Calculated properties

Crystal & Symmetry & Functional & Remark & Result & measured \\
\hline
ZrSe3 & P21/m & HSE06+D3 & - & formation energy -1.26 eV/atom & - \\
tricobalt tetrasulfide (Co3S4) & Fd-3m, #227 & PBE0 & in its own antiferromagnetic order & magnetic moment 0.00 μB/atom & - \\
osmium digermanide (OsGe2) & C2/m, #12 & SCAN & - & lattice constant a 8.942 Å; lattice constant b 3.093 Å; lattice constant c 7.650 Å; cell angle β 119.13 degrees & - \\
monoclinic thallium gallium diselenide & - & HSEsol & - & theoretical band gap 1.78 eV & band gap 1.93 eV (indirect) \\